Calculated properties

r2SCAN on r2SCAN+rVV10 geometries predicts that a C atom (in a molecule with no bond to the surface; bonded to 2 H, N and C; one of 4 alike) of intact adsorbed Zr(NEtMe)4 on amorphous SiO₂ surface with OH at an areal density of 4.1 nm⁻² (adsorbed at a surface density of 0.69 × 10¹⁴ per cm²) (remark: one small patch, and a learned potential made the glass; the surface is metastable, as it has a lower form; at best metastable, as a reacted form is lower) has a Q_Bader of C (ground state) of 0.37 e, a Bader charge on C in the core-hole state, including the charge of the hole of -0.76 e, an adsorbate's uptake of Bader electrons in response to core ionisation (overstates the charge transfer) of 0.07 and a spread of initial-state C 1s binding-energy shifts over like sites (maximum minus minimum) of 0.32 eV.
r2SCAN on r2SCAN+rVV10 geometries gives a C atom (bonded to 2 H and 2 C; C-C 1.52 Å) of intact adsorbed BuSH on Mo(110), with half a layer of O in threefold hollows (2×1) (coverage 0.89 per nm²) (remark: at best metastable, as a reacted form is lower; the hole is probably overscreened in this small cell) a Bader charge on C in the core-hole state, including the charge of the hole of -1.08 e and an adsorbate's uptake of Bader electrons in response to core ionisation (overstates the charge transfer) of 0.30.
r2SCAN on r2SCAN+rVV10 geometries predicts that a C atom (bonded to 3 H and Si; one of 3 alike) of intact adsorbed SiMe3(NEt2) on bare Ru(0001) surface (adsorbed at a surface density of 0.99 × 10¹⁴ per cm²) has a Q_Bader of C (ground state) of -0.73 e and a spread of initial-state C 1s binding-energy shifts over like sites (maximum minus minimum) of 0.16 eV.
r2SCAN on r2SCAN+rVV10 geometries gives a C atom (in CH3Zn; bonded to 3 H and Zn) of reacted ZnMe2 (split into CH3Zn (on O) and CH3 (on Al)) on bare α-Al₂O₃ (0001) substrate (adsorbed at a surface density of 0.73 × 10¹⁴ per cm²) (remark: other products may be lower) a Q_Bader of C (ground state) of -0.36 e, a Bader charge on C in the core-hole state, including the charge of the hole of -1.16 e and an adsorbate's uptake of Bader electrons in response to core ionisation (overstates the charge transfer) of 0.16.
r2SCAN on r2SCAN+rVV10 geometries predicts that a C atom (in a molecule with no bond to the surface; bonded to 3 H and C) of intact adsorbed acetic acid on β-Si₃N₄ (0001) facet functionalized with NH₂ at 6.0/nm² and NH at 6.0/nm² (adsorbed at a surface density of 0.67 × 10¹⁴ per cm²) has a Q_Bader of C (ground state) of 0.01 e, a Bader charge on C in the core-hole state, including the charge of the hole of -1.10 e and an adsorbate's uptake of Bader electrons in response to core ionisation (overstates the charge transfer) of 0.07.
r2SCAN on r2SCAN+rVV10 geometries predicts that a C atom (bonded to 2 C and O, and to Ni of the surface) of intact adsorbed acetylacetone (enol) on clean NiSi(010) surface (indexed in Pnma with b as the shortest axis) (adsorbed at a surface density of 0.89 × 10¹⁴ per cm²) (remark: the thin slab distorts; the surface is metastable, as it has a lower form) has a Q_Bader of C (ground state) of 0.39 e, a Bader charge on C in the core-hole state, including the charge of the hole of -0.64 e and an adsorbate's uptake of Bader electrons in response to core ionisation (overstates the charge transfer) of 0.80.
r2SCAN on r2SCAN+rVV10 geometries predicts that a C atom (in C2H5; bonded to 3 H and C) of reacted GaEt3 (split into C4H10Ga (on Si) and C2H5 (on Si)) on pristine p(2×2)-reconstructed Si(100) with buckled dimers (adsorbed at a surface density of 0.85 × 10¹⁴ per cm²) (remark: other products may be lower) has a Q_Bader of C (ground state) of 0.06 e, a Bader charge on C in the core-hole state, including the charge of the hole of -1.12 e and an adsorbate's uptake of Bader electrons in response to core ionisation (overstates the charge transfer) of 0.14.
r2SCAN on r2SCAN+rVV10 geometries predicts that a C atom (in C13H17Hf; bonded to H, 2 C and Hf; one of 8 alike) of the adsorbed product of the step O-H* + Hf(MeCp)2Me(OMe) → O-Hf(MeCp)2Me* + MeOH on hydroxylated monoclinic HfO2(-111), with 2.3 terminal OH and 2.3 bridging OH per nm² (coverage 0.76 per nm²) (remark: the product may have lower forms) has a Q_Bader of C (ground state) of -0.23 e, a Bader charge on C in the core-hole state, including the charge of the hole of -1.29 e, an adsorbate's uptake of Bader electrons in response to core ionisation (overstates the charge transfer) of 0.15 and a spread of initial-state C 1s binding-energy shifts over like sites (maximum minus minimum) of 0.38 eV.
r2SCAN on r2SCAN+rVV10 geometries predicts that a C atom (bonded to H, N and 2 C; C-N 1.45 Å, C-C 1.52 to 1.53 Å) of gaseous N,N'-diisopropyl-N'',N''-dimethylguanidine (Hguan) (isolated molecule) has a Q_Bader of C (ground state) of 0.47 e and a Bader charge on C in the core-hole state, including the charge of the hole of -0.70 e.
r2SCAN on r2SCAN+rVV10 geometries predicts that a C atom (in C2F3O2; bonded to 3 F and C) of reacted CF3COOH (split into C2F3O2 (on Zr) and H (on O)) on (-111)-oriented monoclinic ZrO₂ after surface hydroxylation (4.5 × 10¹⁴ OH/cm² in bridging sites) (adsorbed at a surface density of 0.75 × 10¹⁴ per cm²) (remark: other products may be lower; less sure, as electrons probably drifted into a level that the hole pulls down) has a Bader charge on C in the core-hole state, including the charge of the hole of 0.91 e and an adsorbate's uptake of Bader electrons in response to core ionisation (overstates the charge transfer) of 0.15.